First-principles data

DFT (PBEsol) run on tetragonal CoTa₄W₅ (P4/mmm), fixed Ta₄NbW₅ cell finished: DOS near E_F (about ±0.2 eV) = 0.697 states/eV per atom, spin polarization near E_F = -5.76 %, largest single-site spin moment (m_max) = 1.298 μ_B
PET-MAD-S 1.6+D3(BJ) (machine-learned potential) run on rhombohedral SeZn (R3m) finished: bulk elastic modulus = 63 GPa; vs measured: SeZn (zincblende, F-43m): bulk modulus 62.4 GPa
r2SCAN meta-GGA run on orthorhombic B₄NiSc₂ (Ibam), fixed Sc₂NiC₄ cell finished: mean nearest-neighbour (NN) spacing = 1.801 angstrom, d_avg (B site to first-shell neighbours) = 1.532 angstrom
DFT (PBEsol) run on tetragonal Hg₂SbZr (I4̄m2), -2.4% biaxial strain parallel to (001), zero out-of-plane strain finished: DOS near E_F (about ±0.2 eV) = 0.455 states/eV per atom, mean Fermi speed = 4.767 10⁵ m/s, strain energy = 19.28 meV per atom, average in-plane stress (tensile positive) = -6.408 GPa
DFT (PBEsol) run on cubic CaF₆Ti (Fm3̄m), -1% (001) biaxial strain (remark: doubtful) finished: hole effective mass m_h* harmonically averaged over directions = 4.474 mₑ
MN12-SX run on tetragonal Co₂PtSc (P4/mmm) finished: DOS near E_F (about ±0.2 eV) = 0.259 states/eV per atom, spin polarization near E_F = -32.80 %, largest single-site spin moment (m_max) = 1.882 μ_B
DFT (PBEsol) run on ReNi2Pd2Cu3 (P4mm) finished: DOS near E_F (about ±0.2 eV) = 0.918 states/eV per atom, spin polarization near E_F = 1.00 %, largest single-site spin moment (m_max) = 0.679 μ_B
DFT (PBEsol) run on TiAl2 (P6422) finished: computed bandgap energy = 0.00 eV